When Mn3Si (space group Fm-3m) is calculated with r2SCAN meta-GGA, the shear modulus is 83 GPa and the Young's modulus is 217 GPa.
When a (221)-oriented surface of Mn$_3$Cu$_5$ (space group Cmmm) is calculated with r2SCAN meta-GGA, the work function is 4.55 eV.
When Na2Cu5Si4O14 (space group P-1) is calculated with r²SCAN+U, the net magnetic moment is 0.00 μB/atom.
When LaIrIn$_2$ (space group Pbcm) (spin-orbit: if heavy) is calculated with Eliashberg theory (on r²SCAN's linear response, with PBEsol's spin-orbit correction), the superconducting temperature by isotropic Eliashberg theory in r2SCAN, with any correction for spin-orbit coupling is 0.0 K, the superconducting temperature by anisotropic Eliashberg theory in r2SCAN, with any correction for spin-orbit coupling is 0.0 K, the electron-phonon coupling λ in r2SCAN, with any correction for spin-orbit coupling is 0.37, the logarithmic mean energy of the phonons that couple in r2SCAN, with any correction for spin-orbit coupling is 9.2 meV, the Sommerfeld coefficient γ in r2SCAN, with any correction for spin-orbit coupling is 4.87 mJ/(mol K²) and the product of λ and the phonons' mean square energy is 45.2 meV².
When a (130)-oriented surface of LaMg$_5$Ga$_2$ (space group Immm) is calculated with r2SCAN meta-GGA, the work function is 3.68 eV.
We ran r²SCAN+rVV10 on As$_2$OSe$_2$ (space group P-1) and found that its lattice thermal conductivity in its best direction at 300 K by the Boltzmann equation in r2SCAN is 2.10 W/(m K).
When Ti$_3$W$_2$MoB$_4$ (space group Amm2) is calculated with r2SCAN meta-GGA, the volume is 11.4 Å³/atom.
We ran r2SCAN meta-GGA on Cd$_2$SiO$_4$ (space group Imma) and found that its formation energy is -2.00 eV/atom.
When TiTaC$_2$ (space group I4$_1$/amd) is calculated with r2SCAN meta-GGA, the bulk modulus is 303 GPa.
When CuZnW$_2$O$_8$ (space group P1) (start: r²SCAN) is calculated with spin-polarised G0W0 from r²SCAN (with r²SCAN+U's spin-orbit coupling added), the band gap by G0W0 from r2SCAN with spin-orbit coupling is 2.51 eV, the splitting of the conduction edge between the spins by G0W0 from r2SCAN with spin-orbit coupling is 0.00 eV and the margin from the conduction edge up to the lowest empty d level by G0W0 from r2SCAN with spin-orbit coupling is 0.00 eV.
When Li$_3$Ag$_2$ (space group P4/mmm) is calculated with r²SCAN+rVV10, the spin polarisation of the current, negative for the minority spin is 0.00 %, the root-mean-square Fermi velocity is 9.12 10⁵ m/s, the lowest plasma frequency of any direction is 6.38 eV, the resistivity times mean free path is 11.8 10⁻¹⁶ Ω m², the resistivity times mean free path, along the best axis is 11.3 10⁻¹⁶ Ω m² and the resistivity times mean free path, along the worst axis is 12.8 10⁻¹⁶ Ω m².
We ran r2SCAN meta-GGA on Ho$_2$Co$_3$Ga$_5$ (space group Ibam) (remark: 4f moments left out; the magnetic order is undecided) and found that its largest atomic moment is 0.98 μB, its magnetisation is 0.00 T, its size of the spin polarisation at Fermi level is 0.00 % and its lead of parallel spins over the best other order is -3 meV per magnetic atom.